Calculated properties

With hybrid DFT (HSE06), we obtain for F on Te's site in Cd4Te3S (Pmn21) (site 2a at 0 0.16 0.62) a charge-state transition level (+1/-1) referenced to the VBM of 1.46 eV and a charge-state transition level (+1/-1) under the CBM of 0.18 eV. With r²SCAN with HSE06 band edges, we obtain for In on Cu's site in Cu2In2Se3S (C2) (in the growth that favours it most) (remark: further charges may be stable) an energy of formation for net charge +2 with the electron chemical potential at the VBM of -0.51 eV, an energy of formation for net charge +1 with the electron chemical potential at the VBM of 0.34 eV and an energy of formation for net charge 0 with the electron chemical potential at the VBM of 1.22 eV.